Crystal  Symmetry  Theory  Remark  Formation enthalpy [eV atom⁻¹]
Cu<sub>3</sub>Pt<sub>2</sub>Y  Imm2  r2SCAN  -  -0.59
InO<sub>3</sub>Sc  Pmn2<sub>1</sub>  PBEsol  -  -2.45
Ga<sub>2</sub>Zn<sub>3</sub>  P-3m1  r2SCAN  -  0.15
O<sub>4</sub>PbSi  Cmmm  r2SCAN  -  -1.74
KAg2PSe4  I-42m  optPBE-vdW  -  -0.39
BaMgPd<sub>2</sub>Zn<sub>2</sub>  P-3m1  HSE06  -  -0.60
SrFe2PAs  I4mm  r2SCAN  -  -0.58
C<sub>4</sub>Si<sub>2</sub>TiW  P3m1  HSE06  -  0.02
AgGa<sub>3</sub>Sr<sub>2</sub>  Pmm2  PET-OMAD-S (machine-learned potential)  -  -0.43
Mg<sub>5</sub>S<sub>3</sub>SeTe  R3m  HSE06  -  -1.39
BaCuScSe<sub>3</sub>  Cmcm  AM05  doubtful: it includes the strain energy of another functional's geometry  -1.49
InBiO2  R-3m  RPA@r²SCAN  -  -1.37
Mo<sub>2</sub>NbNi<sub>3</sub>Ti<sub>6</sub>  Cmmm  PET-OMat-S (machine-learned potential)  -  -0.23
B<sub>4</sub>Ga<sub>3</sub>P<sub>7</sub>  I-4m2  r2SCAN  -  -0.28
Mg2AlGaAs2O2  Pc  HSE06  -  -1.44
In<sub>4</sub>S<sub>5</sub>Te  C2/m  MACE-MPA-0 (machine-learned potential)  -  -0.39
SrPt2Zn3  P6/mmm  HSE06  -  -0.69
TaV2N  C2/m  r2SCAN  -  -0.84
Ta3Nb5Pt2  Amm2  PET-MAD-S 1.6 (machine-learned potential)  -  -0.24
RbScTe2  P63/mmc  MS2  -  -1.33
InPd<sub>6</sub>Sn  Fm-3m  r2SCAN  -  -0.50
Ag<sub>2</sub>CdS<sub>4</sub>Ti  I-4  r²SCAN+rVV10  -  -0.82
BrO<sub>4</sub>Sc<sub>3</sub>  P4/mmm  PBEsol  -  -3.16
VIr  I41/amd  r²SCAN+rVV10  -  -0.50